First-principles data

zirconium replacing one aluminum atom in the outermost layer of the (110) surface of IrAl terminated by aluminum and iridium was studied in rev-vdW-DF2, where its height h of Zr above the top atoms of the bare surface equals 0.15 Å, its Zr offset from the lattice site equals 0.15 Å, its shortest d(Zr–Ir) equals 2.71 Å, its shortest d(Zr–Al) equals 3.00 Å, its Bader charge on Zr equals 1.59 e and its largest shift in a host atom's position equals 0.10 Å. one zirconium atom incorporated on the nickel sublattice of NiSi at 1.7 Å below the Ni/Si-terminated (111) face (axes b < a < c, Zr relaxes off the site) was studied in rev-vdW-DF2 (remark: a whole plane shifted sideways, so it may depend on the slab's size; metastable, as a structure with a displaced host atom lies lower), where its height h of Zr above the top atoms of the bare surface equals -0.92 Å, its Zr offset from the lattice site equals 0.89 Å, its shortest d(Zr–Ni) equals 2.52 Å, its shortest d(Zr–Si) equals 2.64 Å, its Bader charge on Zr equals 1.35 e and its largest shift in a host atom's position equals 1.33 Å.